DFT results

rock salt RbH, neutral vacancy on the Rb sublattice, 32-site supercell by r2SCAN => average outward relaxation of the first-neighbor shell around the defect 0.209 Å, maximum host-atom displacement Δr_max 0.209 Å
Zn2GaAl3O8 (#166), neutral vacancy on the O sublattice (next to 2 Al, 1 Ga and 1 Zn), 28-site supercell by PBEsol => average outward relaxation of the first-neighbor shell around the defect -0.095 Å, maximum host-atom displacement Δr_max 0.368 Å
wurtzite MgO (P63mc), neutral Mg vacancy, 48-atom cell by r2SCAN => average outward relaxation of the first-neighbor shell around the defect 0.216 Å, maximum host-atom displacement Δr_max 0.237 Å
LiO (#189), neutral vacancy on the Li sublattice (site 1 of 2), 36-site supercell by PBEsol => average outward relaxation of the first-neighbor shell around the defect 0.063 Å, maximum host-atom displacement Δr_max 0.162 Å
In2CTe (#160), neutral vacancy on the In sublattice (3-fold site), (0001) biaxial strain ε = -1% (indexed on the ordered crystal's axes), 28 atoms per cell by PBE => average outward relaxation of the first-neighbor shell around the defect 0.505 Å, maximum host-atom displacement Δr_max 0.506 Å
NbWMo2Se8 (#187), neutral W on the Se site (site 4 of 4), 36-site supercell by r²SCAN+rVV10 => average outward relaxation of the first-neighbor shell around the defect -0.209 Å, maximum host-atom displacement Δr_max 0.217 Å
ZnO (#139), neutral vacancy on the O sublattice, -0.8% biaxial strain in the (001) plane, 32-atom supercell by PBEsol => average outward relaxation of the first-neighbor shell around the defect -0.076 Å, maximum host-atom displacement Δr_max 0.084 Å
2H-MoS2 (#194), neutral vacancy on the S sublattice, 24-site supercell by rev-vdW-DF2 => average outward relaxation of the first-neighbor shell around the defect -0.026 Å, maximum host-atom displacement Δr_max 0.038 Å
Mg2GeSiO6 (#146), neutral Ge on the Si site, 40-site supercell by PBEsol => average outward relaxation of the first-neighbor shell around the defect 0.084 Å, maximum host-atom displacement Δr_max 0.100 Å
ordered Sn0.125Ge0.125Si0.75 (#111), neutral Si on the Ge site, 32-site supercell by PBE => average outward relaxation of the first-neighbor shell around the defect -0.045 Å, maximum host-atom displacement Δr_max 0.045 Å
WO3 (#123), neutral vacancy on the W sublattice, -0.5% biaxial strain in the (001) plane, 32-atom supercell by PBEsol => average outward relaxation of the first-neighbor shell around the defect -0.059 Å, maximum host-atom displacement Δr_max 0.212 Å
SiGe5N8 (Pm), neutral N vacancy (site 2 of 8), 28-atom cell by PBEsol => average outward relaxation of the first-neighbor shell around the defect -0.131 Å, maximum host-atom displacement Δr_max 0.324 Å